DFT results

| Formula | Symmetry | Method | Computed band gap [eV] |
|---|---|---|---|
| monoclinic Hg2PbS3 | C2 | HSE06+D3 | 2.05 |
| orthorhombic CuBSeS | I212121 | DFT-r2SCAN | 1.84 |